When the (010) monoclinic CoY3Te surface [No. 11] (3.9 Å thick) is calculated with PBEsol, the density of electronic states g(E) within roughly 0.2 eV on either side of the Fermi level is 0.983 states/eV per atom. When LaZn3Al [I4mm] is calculated with PBEsol, the density of electronic states g(E) within roughly 0.2 eV on either side of the Fermi level is 0.440 states/eV per atom. When the (010) monoclinic Ag3O4 surface [No. 14] (9.2 Å thick) is calculated with r²SCAN, the density of electronic states g(E) within roughly 0.2 eV on either side of the Fermi level is 0.585 states/eV per atom. When a two-dimensional (2D) nanosheet of monoclinic TaHfSe2Te2 [No. 10] (2 layers thick) is calculated with HSE06+D3(BJ), the density of electronic states g(E) within roughly 0.2 eV on either side of the Fermi level is 0.372 states/eV per atom. When the (001) monoclinic Cu2Ac2O5 surface [No. 12] (9.8 Å thick) is calculated with HSE06, the density of electronic states g(E) within roughly 0.2 eV on either side of the Fermi level is 0.143 states/eV per atom. We ran r²SCAN on the (11-20) hexagonal Ni3Ru5 surface [No. 187] (4.0 Å thick) and found that its density of electronic states g(E) within roughly 0.2 eV on either side of the Fermi level is 1.669 states/eV per atom. When the (100) surface of RhAu3Cu4 [C2/m] (6.0 Å film) is calculated with r2SCAN+SOC (remark: doubtful), the density of electronic states g(E) within roughly 0.2 eV on either side of the Fermi level is 0.440 states/eV per atom. We ran PBEsol on the (110) tetragonal Ag3Ti2 surface [No. 129] (4.7 Å thick) and found that its density of electronic states g(E) within roughly 0.2 eV on either side of the Fermi level is 0.903 states/eV per atom, its spin polarisation in the vicinity of the Fermi level is -3.10 % and its highest spin magnetic moment among all atomic sites is 0.889 Bohr magnetons. We ran rev-vdW-DF2 on the (11-20) trigonal MoW2Ta3 surface [No. 156] (6.8 Å thick) (remark: doubtful) and found that its density of electronic states g(E) within roughly 0.2 eV on either side of the Fermi level is 0.998 states/eV per atom. We ran BEEF-vdW on a film with its surfaces parallel to the (10-11) planes of Co6V7 (around 8 angstroms thick, outermost cobalt swapped out for nickel) (remark: doubtful: the cells may differ in a second way, such as a distortion that only some of them made, so their differences needn't come from the stated change) and found that its density of electronic states g(E) within roughly 0.2 eV on either side of the Fermi level is 1.325 states/eV per atom, its spin polarisation in the vicinity of the Fermi level is -8.80 % and its highest spin magnetic moment among all atomic sites is 1.332 Bohr magnetons. When the (10-10) surface of Sc3RhAl3Si2 [P-62m] (22.8 Å film) is calculated with vdW-DF-cx, the density of electronic states g(E) within roughly 0.2 eV on either side of the Fermi level is 0.378 states/eV per atom. When orthorhombic RhIrLa2Mg4 [No. 38] is calculated with TM, the density of electronic states g(E) within roughly 0.2 eV on either side of the Fermi level is 0.697 states/eV per atom.